formula	symmetry	system	theory	remark	result
Pt	Fm3̄m, No. 225	atomic hydrogen adsorbed on the (111) surface, unreconstructed, with the A step (close-packed, with a square microfacet), on the vicinal (557) surface with terraces 13.6 Å wide, one H per 8.3 Å of step	RPBE on rescaled PBEsol geometries	not checked against measurements; a single point with large forces left, so relaxing it would change the energy	step-edge binding energy Eb (most favourable terrace site to most favourable step site, positive for attraction to the step) 0.16 eV; change in step formation energy per unit length when H moves from a terrace site to a step site -19 meV/Å; log10 enrichment factor of the preferred step site over the preferred terrace site from dilute-limit Boltzmann statistics at 25 °C 2.7; log10 enrichment factor of the preferred step site over the preferred terrace site from dilute-limit Boltzmann statistics at 200 °C 1.7; log10 enrichment factor of the preferred step site over the preferred terrace site from dilute-limit Boltzmann statistics at 400 °C 1.2
amorphous InGaZnO4 of low density (5.24 g/cm³)	-	In atom (bonded to 6 O; 3.54 Å from the defect) at an O vacancy (charge +2; the missing O was bonded to 1 In, 1 Ga and 1 Zn; nearest metals In at 2.2 Å, Zn at 2.2 Å, Ga at 2.8 Å, Zn at 3.1 Å and In at 3.5 Å)	LAK on r²SCAN geometries	such values missed their lab check, which had only other elements; a learned potential made the glass; includes a lasting rearrangement of the glass	C_Q(¹¹⁵In) 149 MHz
an isolated pair of neutral I and Xe atoms	-	lowest electronic state found, classical scattering by the repulsive part of the potential, by centre-of-mass energy	scalar-relativistic Hartree-Fock	not checked against measurements	σm at 100 eV 6.72 Å²; σm at 300 eV 4.08 Å²; σm at 1000 eV 2.22 Å²; σm at 3000 eV 1.16 Å²
Co segregant at the Ti-terminated Ru(0001)/TiN(111) coincidence interface	-	substituting on the most compressed Ru site, one solute atom per 1.01 nm², matched at 16:13 surface cells, rotated by 13.9°, TiN strained by 0.3% and 0.3%	DFT (r2SCAN)	not checked against measurements; an idealized interface, with no sites tried inside the TiN	segregation energy ΔE_seg from a bulk Ru substitutional site (negative if bound) -0.18 eV
Li-doped tetragonal (P42/nmc) ZrO₂ with Li on 6.25% of cation sites and compensating vacancies on 4.69% of O sites	-	stress-free, one quasi-random Zr30Li2O61 cell	r²SCAN+rVV10	-	average dynamical charge of Li, Born (transverse) 1.15 e; average dynamical charge of Zr, Born (transverse) 5.35 e; average dynamical charge of O, Born (transverse) -2.67 e
hydroxylated monoclinic ZrO2(-111), with 4.5 bridging OH per nm²	-	reaction C4H9O2* + H2O → C4H10O2 + OH* at a full inhibitor layer of butanal (bound by butanal + H* → C4H9O*; 3.0 per nm²), 1.33 nm² cell, gas at 10 Pa	transition-state theory on rev-vdW-DF2//r²SCAN+rVV10	r2SCAN+rVV10 missed its lab check on layers' densities and losses; a higher saddle may lie on the way	Arrhenius activation energy for reaction from the adsorbed state (250 °C) 1.20 eV; log10 of the forward rate constant from the adsorbed state (s⁻¹) at 250 °C 0.9; log10(k_rev/s⁻¹) at 250 °C 11.0; log10 of the probability of reaction per gas-surface collision at 250 °C -10.1
a free-standing (100) film of 6 cation layers cut from monoclinic (P21/c) HfO2	-	bare	r²SCAN+rVV10	not checked against measurements; the k-mesh can miss a band edge	electron affinity (EA) based on the bulk conduction band edge, averaged over the top and bottom surfaces 3.38 eV
missing O atom with H added, near the boundary of amorphous HfO₂ on amorphous InGaZnO₄	-	1.1 Å into the amorphous HfO2 from interface 1	HISS	one site in one model; a nearby site is lower; a lower state of another sort isn't counted; a lower structure may be missing; the passivant doesn't stay bonded at the defect; includes a wider rearrangement of the stack; not checked against measurements	energy released on binding a free H atom, with the Fermi level at the valence-band maximum of amorphous InGaZnO₄ 8.78 eV; binding energy of H relative to a free H atom (positive if bound), Fermi level at midgap of amorphous InGaZnO₄ 7.01 eV; dissociation energy for release of a free H atom, EF = E_CBM of a-InGaZnO₄ 5.23 eV
bcc Mo	-	Mg_Mo-V_Mo, in the lowest form on its migration path	DFT (PBEsol)	a rival form or path lies close; this method missed its lab check	relaxation volume -4.5 Å³
atomic H adlayer on Mo/N-terminated β-Mo₂N(001)	-	1.08 nm² cell	rev-vdW-DF2	not checked against measurements; at best metastable in rev-vdW-DF2	integral formation energy per adsorbate at 16.7 nm⁻², referred to gaseous H₂ -0.18 eV; integral formation energy per adsorbate at 20.4 nm⁻², referred to gaseous H₂ -0.11 eV; integral formation energy per adsorbate at 22.2 nm⁻², referred to gaseous H₂ -0.07 eV; integral formation energy per adsorbate at 23.1 nm⁻², referred to gaseous H₂ -0.03 eV
Sc-doped wurtzite GaN with Sc on 33.3% of cation sites, confined to alternate (0001) planes	-	stress-free, Ga32Sc16N48 cell, single domain	hybrid DFT (HSE06)	the same calculation in r2SCAN+rVV10 missed its lab check	piezoelectric strain coefficient d33 7.5 pm/V; piezoelectric strain coefficient d31 -3.1 pm/V; piezoelectric strain coefficient d15 -4.0 pm/V; effective thin-film piezoelectric constant d33,f, clamped in plane, along c 4.79 pm/V
hydrogen interstitial close to the amorphous HfO₂/amorphous In₃GaZn₂O₈ interface	-	3.0 Å into the amorphous In3GaZn2O8 from interface 1, bonded to 1 O at charge +1, bonded to 1 Ga + 1 In at charge -1	hybrid DFT (HSE06)	one site in one model; a metastable level; the glass itself may hold the carrier; this method missed its lab check; includes rebonding	1D configuration coordinate offset ΔQ, charge states 0/-1 12.4 amu^½ Å